Q: What does r²SCAN+rVV10 give for amorphous (In$_2$O$_3$)$_{0.852}$(ZnO)$_{0.148}$ (remark: a learned potential made the glass)?
A: The mass density is 6.783 g/cc, the Young's modulus is 104 GPa, the average coordination number of the cations is 5.44, the average bond length is 2.150 Å and the formation energy per atom is -1.75 eV per atom.

Task: estimate the r²SCAN+rVV10 result for amorphous Si$_{0.65}$Y$_{0.35}$O$_{0.661}$N$_{0.776}$ (remark: a learned potential made the glass).
Answer: mass density 3.793 g/cc, Young's modulus 135 GPa, average coordination number of the cations 4.80, average bond length 2.009 Å and formation energy per atom -2.23 eV per atom

Q: What does r2SCAN meta-GGA give for amorphous (HfO$_2$)$_{0.5}$(MgO)$_{0.28}$(ZrO$_2$)$_{0.22}$ (remark: a learned potential made the glass)?
A: The static dielectric constant is 18.2.

Q: What does r2SCAN meta-GGA give for amorphous W$_{71}$Al$_{29}$ (remark: a learned potential made the glass)?
A: The mass density is 14.42 g/cc, the mean coordination number ⟨r⟩ is 12.4, the average bond length is 2.831 Å and the formation energy per atom is 0.240 eV per atom.

Q: What does r²SCAN+rVV10 give for amorphous (SiO$_2$)$_{0.616}$(P$_2$O$_5$)$_{0.122}$(ZnO)$_{0.221}$(La$_2$O$_3$)$_{0.041}$ (remark: a learned potential made the glass)?
A: The mass density is 2.991 g/cc, the Young's modulus is 60.2 GPa, the average coordination number of the cations is 4.16, the average bond length is 1.758 Å and the formation energy per atom is -2.71 eV per atom.

Task: estimate the r²SCAN with HSE06's shift result for amorphous Ge29Sb22Se49 (remark: a learned potential made the glass; this method failed a lab check: Tauc gap, between like materials).
Answer: calculated Tauc optical gap 0.934 eV

Task: estimate the r2SCAN meta-GGA result for amorphous Si$_{18}$Sb$_{19}$Te$_{63}$ (remark: a learned potential made the glass).
Answer: static dielectric constant 19.9

Q: What does r²SCAN with HSE06's shift give for amorphous Ge$_{21}$Te$_{40}$S$_{39}$ (remark: a learned potential made the glass; this method failed a lab check: Tauc gap, between like materials)?
A: The calculated Tauc optical gap is 0.986 eV.

Task: estimate the r²SCAN+rVV10 result for amorphous Al$_{0.8}$La$_{0.2}$O$_{0.879}$N$_{0.414}$ (remark: a learned potential made the glass).
Answer: mass density 3.962 g/cc, Young's modulus 138 GPa, average coordination number of the cations 4.64, average bond length 2.036 Å and formation energy per atom -2.67 eV per atom

Task: estimate the r2SCAN meta-GGA result for amorphous Co$_{70}$Hf$_{18}$Al$_{12}$ (remark: a learned potential made the glass).
Answer: mass density 9.798 g/cc, mean coordination number ⟨r⟩ 12.5, average bond length 2.644 Å and formation energy per atom -0.119 eV per atom

Task: estimate the r²SCAN+rVV10 result for amorphous (Ta$_2$O$_5$)$_{0.667}$(PbO)$_{0.333}$ (remark: a learned potential made the glass).
Answer: mass density 7.761 g/cc, Young's modulus 70.4 GPa, average coordination number of the cations 5.70, average bond length 2.090 Å and formation energy per atom -2.82 eV per atom

Q: What does r2SCAN meta-GGA give for amorphous Al$_{0.37}$Hf$_{0.32}$Zr$_{0.31}$O$_{1.146}$N$_{0.446}$ (remark: a learned potential made the glass)?
A: The static dielectric constant is 19.0.

Task: estimate the r²SCAN+rVV10 result for amorphous (SiO$_2$)$_{0.436}$(Al$_2$O$_3$)$_{0.212}$(HfO$_2$)$_{0.352}$ (remark: a learned potential made the glass).
Answer: mass density 4.744 g/cc, Young's modulus 112 GPa, average coordination number of the cations 4.84, average bond length 1.868 Å and formation energy per atom -3.23 eV per atom

Q: What does r2SCAN meta-GGA give for amorphous (HfO$_2$)$_{0.795}$(Al$_2$O$_3$)$_{0.205}$ (remark: a learned potential made the glass)?
A: The static dielectric constant is 16.4.

Task: estimate the r²SCAN+rVV10 result for amorphous (HfO$_2$)$_{0.726}$(Lu$_2$O$_3$)$_{0.242}$(Al$_2$O$_3$)$_{0.032}$ (remark: a learned potential made the glass).
Answer: mass density 9.069 g/cc, Young's modulus 130 GPa, average coordination number of the cations 6.05, average bond length 2.136 Å and formation energy per atom -3.72 eV per atom

Q: What does r²SCAN with HSE06's shift give for amorphous (HfO$_2$)$_{0.556}$(SiO$_2$)$_{0.333}$(La$_2$O$_3$)$_{0.111}$ (remark: a learned potential made the glass)?
A: The calculated Tauc optical gap is 5.90 eV and the n (λ = 633 nm) is 1.910.

Q: What does r2SCAN meta-GGA give for amorphous Ta59Lu22Si19 oxide (remark: a learned potential made the glass)?
A: The static dielectric constant is 12.7.

Q: What does r²SCAN with HSE06's shift give for amorphous Sb22Ge10Se68 (remark: a learned potential made the glass)?
A: The n (λ = 1550 nm) is 2.922.

Task: estimate the r2SCAN meta-GGA result for amorphous (Al$_2$O$_3$)$_{0.295}$(SiO$_2$)$_{0.485}$(Y$_2$O$_3$)$_{0.22}$ (remark: a learned potential made the glass).
Answer: formation energy per atom -3.254 eV per atom

Task: estimate the r2SCAN meta-GGA result for amorphous Ge$_{25}$Sb$_{20}$Te$_{55}$ (remark: a learned potential made the glass).
Answer: static dielectric constant 40.7

Q: What does r²SCAN with HSE06's shift give for amorphous Zr76Hf15Al9 oxide (remark: a learned potential made the glass)?
A: The calculated Tauc optical gap is 5.15 eV and the n (λ = 633 nm) is 2.152.

Q: What does r2SCAN meta-GGA give for amorphous (La$_2$O$_3$)$_{0.575}$(Al$_2$O$_3$)$_{0.195}$(SiO$_2$)$_{0.23}$ (remark: a learned potential made the glass)?
A: The formation energy per atom is -3.478 eV per atom.

Q: What does r2SCAN meta-GGA give for amorphous (In$_2$O$_3$)$_{0.538}$(SnO$_2$)$_{0.385}$(SiO$_2$)$_{0.077}$ (remark: a learned potential made the glass)?
A: The static dielectric constant is 15.1.

Task: estimate the r²SCAN+rVV10 result for amorphous (SnO$_2$)$_{0.586}$(In$_2$O$_3$)$_{0.172}$(Al$_2$O$_3$)$_{0.102}$(ZnO)$_{0.14}$ (remark: a learned potential made the glass).
Answer: mass density 6.182 g/cc, Young's modulus 123 GPa, average coordination number of the cations 5.49, average bond length 2.054 Å and formation energy per atom -1.97 eV per atom

Task: estimate the r²SCAN+rVV10 result for amorphous (SiO$_2$)$_{0.81}$(ZnO)$_{0.19}$ (remark: a learned potential made the glass).
Answer: mass density 2.527 g/cc, Young's modulus 57.3 GPa, average coordination number of the cations 3.94, average bond length 1.681 Å and formation energy per atom -2.76 eV per atom

Q: What does r²SCAN with HSE06's shift give for amorphous In$_{13}$As$_{39}$Sb$_{17}$S$_{31}$ (remark: a learned potential made the glass)?
A: The n (λ = 1550 nm) is 4.027.

Task: estimate the r²SCAN+rVV10 result for amorphous Zr83Hf17 oxide (remark: a learned potential made the glass).
Answer: mass density 6.093 g/cc, Young's modulus 143 GPa, average coordination number of the cations 6.50, average bond length 2.124 Å and formation energy per atom -3.67 eV per atom

Q: What does r²SCAN+rVV10 give for amorphous Ge$_{50}$As$_{18}$Se$_{32}$ (remark: a learned potential made the glass)?
A: The mass density is 4.918 g/cc, the Young's modulus is 40.6 GPa, the mean coordination number ⟨r⟩ is 3.19, the average bond length is 2.476 Å and the formation energy per atom is -0.0246 eV per atom.

Q: What does r²SCAN+rVV10 give for amorphous (ZrO$_2$)$_{0.85}$(HfO$_2$)$_{0.15}$ (remark: a learned potential made the glass)?
A: The mass density is 6.076 g/cc, the Young's modulus is 148 GPa, the average coordination number of the cations is 6.54, the average bond length is 2.126 Å and the formation energy per atom is -3.68 eV per atom.

Q: What does r²SCAN+rVV10 give for amorphous (ZnO)$_{0.758}$(In$_2$O$_3$)$_{0.242}$ (remark: a learned potential made the glass)?
A: The mass density is 6.273 g/cc, the Young's modulus is 101 GPa, the average coordination number of the cations is 4.77, the average bond length is 2.070 Å and the formation energy per atom is -1.64 eV per atom.

Task: estimate the r²SCAN+rVV10 result for amorphous (B$_2$O$_3$)$_{0.338}$(MgO)$_{0.462}$(Al$_2$O$_3$)$_{0.2}$ (remark: a learned potential made the glass).
Answer: mass density 2.580 g/cc, Young's modulus 77.8 GPa, average coordination number of the cations 4.03, average bond length 1.753 Å and formation energy per atom -2.85 eV per atom

Q: What does r²SCAN+rVV10 give for amorphous Si$_{46}$C$_{15}$N$_{39}$ (at.%, ρ = 2.568 g/cm³) (remark: a learned potential made the glass)?
A: The Young's modulus is 217 GPa, the average bond length is 1.833 Å, the formation energy per atom is -0.584 eV per atom and the scalar pressure is -11 GPa.